Simulation summary

We ran r²SCAN+U on triclinic Cs8Fe8SnGe15O48 (space group P1, no. 1) and found that its V/N is 17.9 Å³ per atom.
When AuCu3-type YIn3 is calculated with r²SCAN, the ρ is 7.33 g/cm^3, the formation energy ΔEcp relative to the most competing phases is -96 meV atom⁻¹, the cohesive energy (E_coh) is 3.36 eV atom⁻¹ and the density of states at the Fermi level is 0.49 per eV per atom.
We ran r²SCAN on rhombohedral Y2Mg7 (space group R3m, no. 160) and found that its net spin moment is 0.00 μ_B/atom.
We ran r²SCAN on BiAlF6 (space group R-3) and found that its elastic shear modulus is 24 GPa and its Young's modulus (Y) is 52 GPa.